Within r²SCAN+rVV10, the etch step (*O)3SiF + HF(g) → (*O)2SiF2 + *OH (HF breaking the Si-O back bond, with a neighbouring group of the surface as the proton's relay) on α-cristobalite SiO2(101) with 4.9 × 10¹⁴ NH2 cm⁻² (periodic slab with a lateral area of 1.63 nm²) (remark: the surface is metastable, as it has a lower form) is found to have a theoretical pre-reaction bandgap of the thin slab with surface states of 5.26 eV and a theoretical band gap of the thin slab with adsorbed products, including surface states of 5.23 eV.